{"compound": "bismuth indate (BiInO3)", "space_group": "Pnma", "system": "(001) surface, 5.6 Å film", "method": "r2SCAN+rVV10", "VBM depth below vacuum [eV]": 5.7}
{"compound": "Sc5GeTe4(110) surface", "space_group": "I4/m", "system": "12.9 Å film", "method": "LDA", "vacuum work function [eV]": 3.6}
{"compound": "cobalt carbodiimide (CoCN2)", "space_group": "P6_3/mmc", "method": "r2SCAN", "DOS within ~0.4 eV of E_F [states/eV per atom]": 0.337}
{"compound": "Fe3Pt4Ni2(100) surface", "space_group": "C2/m", "system": "7.8 Å film", "method": "MACE-MPA-0 (machine-learned potential)", "surface energy per unit area [J m⁻²]": 2.1}
{"compound": "KCrC4H4O10", "space_group": "C2/m", "system": "neutral Va_{O} (site 2 of 3), 40-atom cell", "method": "HSE06", "theoretical width of the largest electronic gap close to E_F [eV]": 3.138, "theoretical HOMO-LUMO energy gap ΔE_HL [eV]": 3.138, "M_tot per cell [μB]": 6, "largest atomic spin magnetic moment [μB]": 2.656}
{"compound": "Pd2Ga2Al", "space_group": "P-3m1", "method": "r2SCAN", "lattice parameter along the a axis [Å]": 4.235, "unit cell dimension c [Å]": 5.157, "density [g cm⁻³]": 7.862, "mean nearest-neighbour (NN) spacing [Å]": 2.534, "avg. distance from Al to its 6 NNs [Å]": 2.566}
{"compound": "W3Ti5Si8", "space_group": "Pmm2", "method": "PBEsol", "DOS within ~0.4 eV of E_F [states/eV per atom]": 0.536}
{"compound": "Zr4PdAu", "space_group": "P4/mmm", "system": "neutral Va_{Pd}, 24-atom cell", "method": "HSE06", "DOS within ~0.4 eV of E_F [states/eV per atom]": 0.537}
{"compound": "Mg3Ir2RhSn3", "space_group": "P-62m", "system": "neutral Mg_{Sn}, 27-atom cell", "method": "r2SCAN", "avg. 1NN radial relaxation around the defect (+ outward, − inward) [Å]": -0.004, "max. displacement of host atoms [Å]": 0.047}
{"compound": "CdZn3S2Te2", "space_group": "P3m1", "system": "neutral S vacancy (next to 3 Cd and 1 Zn), 32-atom cell, from the pure elements", "method": "r2SCAN+SOC", "formation energy E_f [eV]": 3.4}
{"compound": "FeZnO3", "space_group": "R-3", "system": "Hg_{Zn}, 1 in 8", "method": "HSE06", "remark": "doubtful: the run may have ended in a false, metastable or unconverged electronic or spin state", "M_tot per cell [μB]": 20, "largest atomic spin magnetic moment [μB]": 4.204}
{"compound": "In2Al6AsSb7", "space_group": "P3m1", "system": "Sn_{Sb} (site 6 of 7), 1 in 28", "method": "PBEsol", "remark": "doubtful: the moment doesn't fit the electron count, so bands are partly filled on this k-mesh", "M_tot per cell [μB]": 0.545, "largest atomic spin magnetic moment [μB]": 0.047}
{"compound": "Ti6CO2(001) surface", "space_group": "Pnnm", "system": "4.4 Å film", "method": "r2SCAN+D3(BJ)-ATM", "remark": "doubtful: it includes the strain energy of another functional's geometry", "surface energy per unit area [J m⁻²]": 2.3}
{"compound": "Au2SnBi2", "space_group": "P21/m", "method": "MACE-MPA-0 (machine-learned potential)", "Voigt–Reuss–Hill shear modulus [GPa]": 7.88, "polycrystalline Young's modulus (Hill) [GPa]": 22.40, "Hill-averaged Poisson ratio": 0.421, "speed of sound (longitudinal, polycrystalline) [km s⁻¹]": 2.264, "polycrystalline transverse sound velocity [km s⁻¹]": 0.836, "θ_D from the mean sound velocity [K]": 93.71}
{"compound": "WAl5", "space_group": "P6_322", "method": "HISS", "DOS within ~0.4 eV of E_F [states/eV per atom]": 0.149}
{"compound": "Ga3NPAs", "space_group": "Cm", "system": "Sb_{As} (site 1 of 2), 1 in 6", "method": "mBEEF", "DOS within ~0.4 eV of E_F [states/eV per atom]": 0.031}